Computed values

Within SevenNet-0 (machine-learned potential), AlIn3Sb4 in Pmm2 (biaxially strained by -0.75% in the (100) plane) is found to have an energy relative to the unstrained cell of 0.705 meV/atom and a mean in-plane stress, positive in tension of -0.427 GPa.
Within PET-OMat-S+D3(BJ) (machine-learned potential), InGa3Se3S in P3m1 (+1% biaxial strain in the (0001) plane) is found to have an energy relative to the unstrained cell of 1.580 meV/atom and a mean in-plane stress, positive in tension of 1.002 GPa.
CuAl in R-3m (biaxially strained by -1% in the (0001) plane) was studied in EAM (force field), where its energy relative to the unstrained cell equals 2.879 meV/atom and its mean in-plane stress, positive in tension equals -3.631 GPa.
Within EAM (force field), Ni3PtCo3 in R3m (-2% axial strain in the [0001] direction) is found to have an energy relative to the unstrained cell of 3.431 meV/atom and a uniaxial stress, positive in tension of -4.772 GPa.
Al11Ni2TaTi2 in P4mm (biaxially strained by +1% in the (100) plane) was studied in EAM (force field), where its energy relative to the unstrained cell equals 0.522 meV/atom and its mean in-plane stress, positive in tension equals 0.479 GPa.
Within GFN1-xTB (tight binding), C3Si in P-4m2 (+1% biaxial strain in the (001) plane) is found to have an energy relative to the unstrained cell of 2.705 meV/atom and a mean in-plane stress, positive in tension of 5.195 GPa.
AlGa2As3 in P3m1 (+1% axial strain in the [11-20] direction) was studied in GFN1-xTB (tight binding), where its energy relative to the unstrained cell equals 0.519 meV/atom and its uniaxial stress, positive in tension equals 0.709 GPa.
stannite-type SnZnCu2S4 (-0.8% axial strain in the [001] direction) was studied in MACE-MPA-0+D3(BJ) (machine-learned potential), where its energy relative to the unstrained cell equals 0.149 meV/atom and its uniaxial stress, positive in tension equals -0.307 GPa.
Within PET-OMat-S+D3(BJ) (machine-learned potential), Ca2NH in P-3m1 (-1% axial strain in the [0001] direction) is found to have an energy relative to the unstrained cell of 0.553 meV/atom and a uniaxial stress, positive in tension of -1.112 GPa.
Sn3GeTe4 in R3m (+2.4% biaxial strain in the (10-10) plane, other dimensions held) was studied in PBEsol, where its energy relative to the unstrained cell equals 9.082 meV/atom and its mean in-plane stress, positive in tension equals 2.005 GPa.
ZrCl4 in P2/c (biaxially strained by -1.2% in the (001) plane) was studied in PET-OMat-S+D3(BJ) (machine-learned potential), where its energy relative to the unstrained cell equals 0.510 meV/atom and its mean in-plane stress, positive in tension equals -0.266 GPa.
Within MEAM (force field), TiNi martensite (-4.5% biaxial (010) strain at constant perpendicular cell length) (remark: doubtful: it relaxed to a cell whose proportions differ from the given one's by over 8%) is found to have an energy relative to the unstrained cell of 53.21 meV/atom and a mean in-plane stress, positive in tension of -14.98 GPa.
Cd2SeS in P-4m2 (biaxially strained by +1.5% in the (001) plane) was studied in PBE, where its energy relative to the unstrained cell equals 1.571 meV/atom and its mean in-plane stress, positive in tension equals 0.651 GPa.
Within r2SCAN, ZnMg7O8 in P2/m (sheared by +3.6% between the [100] and [010] axes) is found to have an energy relative to the unstrained cell of 5.027 meV/atom and a shear stress of 4.804 GPa.
An atomically thin sheet of PtSnSe4 (isotropic in-plane strain of +2%) was studied in PBEsol, where its energy relative to the unstrained cell equals 8.405 meV/atom and its mean in-plane stress, positive in tension equals 1.619 N/m.
Within PET-MAD-S 1.6 (machine-learned potential), Mo2Zr3N5 in R-3m (-1.5% biaxial (0001) strain at constant perpendicular cell length) is found to have an energy relative to the unstrained cell of 9.335 meV/atom and a mean in-plane stress, positive in tension of -9.030 GPa.
Within PET-OMat-S (machine-learned potential), an atomically thin sheet of SnO (uniaxial strain of +0.8% in the sheet plane, transverse to the shortest primitive vector) is found to have an energy relative to the unstrained cell of -0.018 meV/atom and a uniaxial stress, positive in tension of -0.014 N/m.
Within PBE, CsBrF in I4/mmm (+0.75% biaxial strain in the (001) plane) is found to have an energy relative to the unstrained cell of 0.410 meV/atom and a mean in-plane stress, positive in tension of 0.274 GPa.
Within CHGNet 0.3.0+D3(BJ) (machine-learned potential), BaH2 in Pnma (-1.2% axial strain in the [100] direction) is found to have an energy relative to the unstrained cell of 0.200 meV/atom and a uniaxial stress, positive in tension of -0.268 GPa.
wurtzite BeO in P63mc (-1.5% axial strain in the [0001] direction) was studied in SevenNet-l3i5 (machine-learned potential), where its energy relative to the unstrained cell equals 2.169 meV/atom and its uniaxial stress, positive in tension equals -6.635 GPa.
Within PET-OMAD-S (machine-learned potential), HfSrC3N6 in R3 (sheared by +2.25% between the [0001] and [1-100] axes) is found to have an energy relative to the unstrained cell of 0.592 meV/atom and a shear stress of 0.532 GPa.
Within r2SCAN, In2YN3 in C2/c (biaxially strained by -3% in the (001) plane) is found to have an energy relative to the unstrained cell of 30.98 meV/atom and a mean in-plane stress, positive in tension of -12.71 GPa.
CrB in Cmcm (+2% strain along the [010] axis, no transverse cell relaxation) was studied in PET-OMat-S (machine-learned potential), where its energy relative to the unstrained cell equals 5.691 meV/atom and its uniaxial stress, positive in tension equals 10.60 GPa.
BaAuInAs2 in P3m1 (-1.5% uniaxial strain along [0001]) was studied in PBEsol, where its energy relative to the unstrained cell equals 1.286 meV/atom and its uniaxial stress, positive in tension equals -0.912 GPa.
Ru2CaSrO6 in I-42m (biaxially strained by +3% in the (100) plane) was studied in MACE-MPA-0 (machine-learned potential), where its energy relative to the unstrained cell equals 13.43 meV/atom and its mean in-plane stress, positive in tension equals 5.860 GPa.
Al2NP in P3m1 (+1.5% biaxial (0001) strain at constant perpendicular cell length) was studied in r2SCAN, where its energy relative to the unstrained cell equals 5.765 meV/atom and its mean in-plane stress, positive in tension equals 3.971 GPa.
Within rigid-ion Morse (force field), TiZrBa2O6 in P4/mmm (-3% axial strain in the [110] direction) is found to have an energy relative to the unstrained cell of 9.076 meV/atom and a uniaxial stress, positive in tension of -7.367 GPa.
MoSi7C8 in R3m (+1% uniaxial strain along [0001], other dimensions held) was studied in MACE-MPA-0 (machine-learned potential), where its energy relative to the unstrained cell equals 1.511 meV/atom and its uniaxial stress, positive in tension equals 4.455 GPa.
Within MACE-MPA-0 (machine-learned potential), SnCdZn3Ag3 in Pmm2 (+1.6% biaxial (100) strain at constant perpendicular cell length) is found to have an energy relative to the unstrained cell of 4.171 meV/atom and a mean in-plane stress, positive in tension of 2.072 GPa.
Nb3Al5 in Pmmm (-1.5% biaxial strain in the (001) plane) was studied in PBEsol (remark: doubtful), where its energy relative to the unstrained cell equals 5.621 meV/atom.
CdI2-type HfS2 (+1% axial strain in the [1-100] direction) was studied in r²SCAN+D3(BJ)-ATM, where its energy relative to the unstrained cell equals 1.000 meV/atom and its uniaxial stress, positive in tension equals 1.416 GPa.
An atomically thin sheet of Pt2Sn2S4Te3Se (uniaxially strained by +4.5% along a shortest lattice vector) was studied in MACE-MPA-0 (machine-learned potential), where its energy relative to the unstrained cell equals 13.78 meV/atom and its uniaxial stress, positive in tension equals 2.345 N/m.